Computed values

When Sb in place of Si at the interface of CoSi2(001) on Si(001), with half a plane of Co (0.84×10¹⁴ per cm²) is calculated with r2SCAN (remark: the contact is strongly strained; the reference site may not be converged; an idealized interface; this method failed its lab check), the segregation energy (from the interior of Si) is -0.78 eV and the segregation energy (from the interior of CoSi2) is -1.28 eV.

We ran r²SCAN with HSE06 band edges on IrW/a-SiO2 (remark: a learned potential made the glass; doubtful) and found that its hole barrier is 4.883 eV.

We ran r2SCAN on Co2Si deposited on β-Ga2O3 (010) and found that its interface energy is 1.78 J/m².

When amorphous Nb0.7Y0.3O1.34N0.57 on Si is calculated with dielectric-dependent PBE0 (remark: a learned potential made the glass; this method failed its lab check), the theoretical insulator gap is 3.672 eV.